Calculated properties

Formula; Symmetry; Method; Electronic DOS in a window of about ±0.4 eV centered on the Fermi energy [states/eV per atom]; Spin polarization around the Fermi energy [%]; Largest local spin magnetic moment μ_spin [μB]
intermetallic MnCoZn2; P4mm; optPBE-vdW; 0.752; -11.40; 2.865